N incorporated on the O sublattice in c-diindium trioxide (net spin 2 μB at charge +3 and 1 μB at charge +2) was studied in r²SCAN (remark: such values missed their lab check), where its reorganization energy in charge state +3, from the optimized geometry of charge state +2 equals 1.01 eV, its mean number of phonons emitted (Huang–Rhys factor) on relaxing in charge state +3 from the charge +2 geometry equals 34, its effective mode energy in charge state +3, one-dimensional +3/+2 configuration coordinate equals 26 meV and its effective mode energy in charge state +2, one-dimensional +3/+2 configuration coordinate equals 27 meV.